{"compound": "SnGeSi", "space_group": "I4̄m2, tetragonal", "system": "C_Ge center, 25% C-doped", "method": "r2SCAN", "unit cell dimension a [Å]": 4.028, "cell parameter along the c axis [Å]": 17.08, "mean distance between the dopant and its 4 nearest neighbours [Å]": 2.142, "volume change per atom [%]": -9.730}
{"compound": "Ba₃Sr", "space_group": "P6̄m2, hexagonal", "method": "rev-vdW-DF2", "density of electronic states g(E) within roughly 0.2 eV on either side of the Fermi level [states/eV per atom]": 1.585, "average v_F [10⁵ m/s]": 1.873}